Computed values

formula	space group	system	expt.	theory	remark	result
HfTi2N2O	I4mm	-3% biaxial strain in the (001) plane	-	LDA	-	lattice strain Δd/d0 of the (001) planes 1.865 %
TiO2	Pnma	-3% biaxial strain in the (001) plane	unstrained TiO2 (rutile, P42/mnm): highest zone-centre phonon = 826 cm⁻¹ (B2g, highest Raman-active mode)	PBEsol	without LO-TO splitting	highest Γ-point phonon frequency 1012 cm-1
Hg-Bi compound HgBi3	I4/mmm	-	-	WC	doubtful	density of states within about 0.2 eV of the Fermi energy 0.537 states/eV per atom
MgMnO3	R-3	-	-	PBEsol	-	magnetic moment 0.00 μB per atom